First-principles data

Q: What does r2SCAN give for K2CrAs2 in Ibam?
A: The spin-wave stiffness is 253 meV Å² and the micromagnetic exchange stiffness is 1.4 pJ/m.

Q: What does r2SCAN give for Sr2RhZrO6 in P-1?
A: The spin-wave stiffness is 667 meV Å² and the micromagnetic exchange stiffness is 2.1 pJ/m.

Q: What does r2SCAN give for TiFe4P2 in P42/mnm?
A: The spin-wave stiffness is 305 meV Å² and the micromagnetic exchange stiffness is 13 pJ/m.

Task: estimate the r2SCAN result for SrZrRuO6 in P-31c.
Answer: spin-wave stiffness 313 meV Å² and micromagnetic exchange stiffness 1.9 pJ/m

Task: estimate the r2SCAN result for Cu2AsCl6 in C2/c.
Answer: spin-wave stiffness 180 meV Å² and micromagnetic exchange stiffness 0.34 pJ/m

Task: estimate the r2SCAN result for Sr2MgReO6 in I4/m.
Answer: spin-wave stiffness 674 meV Å² and micromagnetic exchange stiffness 2.2 pJ/m

Q: What does r2SCAN give for NiPtO2 in R-3m?
A: The spin-wave stiffness is 885 meV Å² and the micromagnetic exchange stiffness is 8.3 pJ/m.

Task: estimate the r2SCAN result for Ba2YF8 in C2/m.
Answer: spin-wave stiffness 226 meV Å² and micromagnetic exchange stiffness 0.54 pJ/m

Task: estimate the r2SCAN result for Ba2CaF8 in C2/m.
Answer: spin-wave stiffness 23 meV Å² and micromagnetic exchange stiffness 0.10 pJ/m

Task: estimate the r2SCAN result for PaTcO5 in C2/c.
Answer: spin-wave stiffness 173 meV Å² and micromagnetic exchange stiffness 1.4 pJ/m

Task: estimate the r2SCAN result for C15 Laves phase BaRh2.
Answer: spin-wave stiffness 1040 meV Å² and micromagnetic exchange stiffness 3.6 pJ/m

Q: What does r2SCAN give for Fr2KCu2Cl6 in C2/m?
A: The spin-wave stiffness is 82 meV Å² and the micromagnetic exchange stiffness is 0.10 pJ/m.